Computed values

At the DFT-r2SCAN level, lautite (CuAsS) shows a main component Vzz of the EFG tensor at Cu of 3.99 ×10²¹ V/m², a quadrupole asymmetry parameter for copper of 0.41, a size of the Cu NMR quadrupolar coupling CQ of 21.2 MHz, a maximum copper nuclear quadrupole resonance (NQR) frequency of 10.9 MHz, a main component Vzz of the EFG tensor at As of -17.0 ×10²¹ V/m² and a quadrupole asymmetry parameter for arsenic of 0.57.

At the DFT-r2SCAN level, FeCo₇ intermetallic [Pmmm] shows a relative change in magnetic moment per unit volumetric strain, (dM/M)/(dV/V) of 0.41 and a bulk modulus of elasticity of 208 GPa.